DFT results

A neutral vacant Yb site in YbMgGe (Pnma, #62) (24-atom host supercell) was studied in DFT-r2SCAN, where its mean outward displacement of first-shell atoms from the defect site equals -0.030 Å and its max. displacement of host atoms equals 0.182 Å.
A neutral Ge-on-Pt antisite defect (next to 12 Pt) in Pt7Ge (Fm-3m, #225) (32-atom host supercell) was studied in DFT-r2SCAN, where its mean outward displacement of first-shell atoms from the defect site equals -0.029 Å and its max. displacement of host atoms equals 0.029 Å.
Within DFT-r2SCAN, a neutral N-on-C antisite in Hf2TiCN2 (P-3m1) (24-atom cell) is found to have a mean outward displacement of first-shell atoms from the defect site of 0.014 Å and a max. displacement of host atoms of 0.017 Å.
Within DFT-r2SCAN, a neutral Cs vacancy in Cs2LiYI6 (Fm-3m) (40-atom cell) is found to have a mean outward displacement of first-shell atoms from the defect site of 0.075 Å and a max. displacement of host atoms of 0.075 Å.
A neutral W-on-Ta antisite defect (3-fold site) in Ta2NbWC3 (R3m, #160) (28-atom host supercell) was studied in DFT-r2SCAN, where its mean outward displacement of first-shell atoms from the defect site equals -0.017 Å and its max. displacement of host atoms equals 0.031 Å.
A neutral Cd vacancy in CdIn2GeN4 (I-42m) (32-atom cell) was studied in DFT-r2SCAN, where its mean outward displacement of first-shell atoms from the defect site equals 0.157 Å and its max. displacement of host atoms equals 0.157 Å.
A neutral Te vacancy in PtTe2 (Pa-3) (24-atom cell) was studied in DFT-r2SCAN, where its mean outward displacement of first-shell atoms from the defect site equals 0.143 Å and its max. displacement of host atoms equals 0.229 Å.
A neutral Sn-on-Ni antisite in L12 Ni3Sn (Pm-3m) (32-atom cell) was studied in DFT-PBEsol, where its mean outward displacement of first-shell atoms from the defect site equals 0.061 Å and its max. displacement of host atoms equals 0.175 Å.
Within r2SCAN+D3(BJ), a neutral vacant S site (site 1 of 3) in NbPtS3Se (Pm, #6) (24-atom host supercell) is found to have a mean outward displacement of first-shell atoms from the defect site of -0.042 Å and a max. displacement of host atoms of 0.231 Å.
Within DFT-PBEsol, a neutral In-on-Sb antisite defect in CoNiInSb (Pmma, #51) (32-atom host supercell) is found to have a mean outward displacement of first-shell atoms from the defect site of 0.076 Å and a max. displacement of host atoms of 0.146 Å.
A neutral Se-on-Te antisite defect (site 1 of 3) in ordered W0.75Mo0.25Se0.5Te1.5 (P-6m2, #187) (36-atom host supercell) was studied in r2SCAN+rVV10, where its mean outward displacement of first-shell atoms from the defect site equals -0.072 Å and its max. displacement of host atoms equals 0.073 Å.
Within DFT-PBEsol, a neutral Np-on-Al antisite in NpAl2 (Fd-3m) (24-atom cell) is found to have a mean outward displacement of first-shell atoms from the defect site of 0.149 Å and a max. displacement of host atoms of 0.440 Å.
A neutral Mg-on-Rh antisite (14-fold site) in MgRh3B (Amm2) (30-atom cell) was studied in DFT-r2SCAN, where its mean outward displacement of first-shell atoms from the defect site equals 0.183 Å and its max. displacement of host atoms equals 0.194 Å.
Within DFT-PBEsol, a neutral Cl vacancy (4-fold site) in Gd2NCl3 (Pbcn) (24-atom cell) is found to have a mean outward displacement of first-shell atoms from the defect site of 0.037 Å and a max. displacement of host atoms of 0.450 Å.
Within DFT-r2SCAN, a neutral Al-on-In antisite (site 4 of 4) in In4GaAl2As7 (R3m) (42-atom cell) is found to have a mean outward displacement of first-shell atoms from the defect site of -0.144 Å and a max. displacement of host atoms of 0.171 Å.
Within DFT-r2SCAN, a neutral vacant Mg site in MgLa2Ge2 (P4/mbm, #127) (30-atom host supercell) is found to have a mean outward displacement of first-shell atoms from the defect site of 0.088 Å and a max. displacement of host atoms of 0.090 Å.